Simulation summary

LDA run on PtCo₃Fe₄ in Im3̄m, cubic finished: average volume per atom = 11.4 Å3/atom
GGA-PBEsol run on HgNdMgNa in F4̄3m, cubic, -2% uniaxial strain along [001] (remark: not the ground state) finished: near-Fermi-level density of states (DOS, window half-width ≈ 0.2 eV) = 2.362 states/eV per atom, mean magnitude of the group velocity on the Fermi surface = 1.209 10⁵ m/s, spin polarization near E_F = 58.66 %, maximum local spin moment = 3.285 μB, elastic strain energy = 0.577 meV per atom, applied uniaxial stress (σ > 0 for tension) = -0.317 GPa
LDA run on BaSrPb2O6 in Pmma, Pmma order with 67% unlike pairs finished: average volume per atom = 15.2 Å3/atom
GFN1-xTB (tight binding) run on SnSi2 in Fm-3m finished: total-energy difference E − E_P3m1 = 655.0 meV per atom
GGA-PBE run on Al₃Pt in P2/m, monoclinic finished: density = 6.805 g cm⁻³, avg. NN distance r_NN = 2.562 Å, lattice parameter a = 3.122 Å, lattice constant b = 4.571 Å, lattice parameter c = 4.842 Å, conventional unit cell angle β = 102.9 °
GGA-PBEsol run on Ga₂InAs₃ in C222, orthorhombic finished: E_f = -0.26 eV/atom
r2SCAN+rVV10 run on GaBNP in P6̄m2, hexagonal, -1% biaxial strain in the (0001) plane finished: calculated VBM–CBM gap = 1.02 eV
r²SCAN run on Ti2CoSi in F-43m, -2% biaxial strain in the (001) plane finished: magnetic moment = 0.75 μ_B/atom
LDA run on SnNbSe₂Te₂ in P2/m, monoclinic, -1.5% biaxial strain in the (001) plane finished: near-Fermi-level density of states (DOS, window half-width ≈ 0.2 eV) = 0.439 states/eV per atom
GGA-PBE run on rock-salt NbN finished: lattice parameter a = 4.418 Å, density = 8.233 g cm⁻³, avg. NN distance r_NN = 2.209 Å, shortest center-to-vertex distance in the N coordination polyhedron = 2.209 Å, longest N bond length in the first coordination shell = 2.209 Å; vs expt.: a = 4.39 Å (δ, cubic), density = 8.43 g/cm³ (B1 (NaCl))
r²SCAN run on VZr₂N₃ in C2/m, monoclinic finished: magnetic moment = 0.00 μ_B/atom
GGA-PBE run on CuNi in P6̄m2, hexagonal finished: lattice parameter a = 2.509 Å, lattice parameter c = 4.167 Å, density = 8.938 g cm⁻³, avg. NN distance r_NN = 2.509 Å